First-principles data

Mn (010) (Cmcm, orthorhombic), 13.7 Å film / BEEF-vdW (remark: doubtful: it includes the strain energy of another functional's geometry) / surface formation energy 3.3 J/m²
NaHF2 (Pnnm), (001) surface, 6.9 Å film / DFT (r2SCAN) / ionization energy 8.7 eV
BaMgS2 (001) (Pnma, orthorhombic), 6.9 Å film / r2SCAN+rVV10 / surface formation energy 0.7 J/m²
V2AgO6 (P-1), (100) surface, 13.8 Å film / DFT (PBEsol) / magnetic moment 0.1 μB/atom
Cs2KCuF6 (Fm-3m), O substituting for F, 1 in 24 / DFT (r2SCAN) / a 8.957 Å / average distance from the dopant site to its nearest neighbor 1.868 Å / volumetric strain based on volume per atom 0.336 %
5H-CaAlSi, substitutional As on the Si site (site 3 of 3), 1 in 20 / DFT (r2SCAN) / density of states within about 0.4 eV of the Fermi energy 0.310 states/eV per atom
V12RuGe3 (Pmmm), neutral V-on-Ge antisite (site 1 of 2), 32-atom cell, from the pure elements / hybrid DFT (HSE06) (remark: doubtful: it includes the strain energy of another functional's geometry) / E_f 1.6 eV
Mg2LaSnGe (100) (I4mm, tetragonal), 11.0 Å film / DFT (PBEsol) / average nearest-neighbor distance ⟨d_NN⟩ 2.820 Å / z_max − z_min of the slab's atomic positions 9.354 Å / shortest interatomic distance d_min 2.648 Å